Calculated properties

Within r2SCAN, MgPd5Sc4 [#123] is found to have a formation energy of -0.9 eV per atom.
La2MnIr3As4 [P-4m2] was studied in r2SCAN, where its mean Bader charge (La) equals 1.60 e, its mean Bader charge (Mn) equals 0.75 e, its mean Bader charge (Ir) equals -0.87 e and its mean Bader charge (As) equals -0.34 e.
CNbSnZr [#164] was studied in r2SCAN, where its states at Fermi level with spin-orbit coupling equals 0.35 per eV per atom.
Within r2SCAN+rVV10, Sr5Ge2P6 [Pbam] is found to have a formation energy of -1.0 eV per atom.
Within r2SCAN shifted to the HSE06 gap, Ba2HfO2S2 [I4/mmm] is found to have an onset of direct absorption at 1 per μm of 3.66 eV, a calculated onset above band gap of 0.03 eV, an onset of direct absorption at 10 per μm of 4.22 eV, a direct absorption at 589 nm of 0.00 per μm and an efficiency of an ideal solar cell 0.5 μm thick by direct absorption of 0.6 %.
Within r2SCAN+rVV10, Ba6Sb2AsI3 [C2/m] is found to have a nearest neighbours (Ba–As) of 3.28 Å, a nearest neighbours (Ba–Sb) of 3.41 Å and a nearest neighbours (Ba–I) of 3.67 Å.
Cs2NpO6 [#71] was studied in r2SCAN shifted to the HSE06 gap, where its calculated onset above band gap equals 0.01 eV, its onset of direct absorption at 10 per μm equals 3.90 eV, its direct absorption at 589 nm equals 0.00 per μm and its efficiency of an ideal solar cell 0.5 μm thick by direct absorption equals 3.0 %.
Within r2SCAN, La2O7SrTe [#14] is found to have a mean Bader charge (Sr) of 1.64 e, a mean Bader charge (La) of 2.18 e, a mean Bader charge (Te) of 3.38 e and a mean Bader charge (O) of -1.34 e.